{"compound": "HfSiO4", "space_group": "P2", "measured": "HfSiO4 (hafnon (zircon structure), I41/amd): formation enthalpy = -2050.6 kJ/mol (298 K, drop solution calorimetry)", "method": "GGA-PBEsol", "ΔE_f [eV atom⁻¹]": -3.1}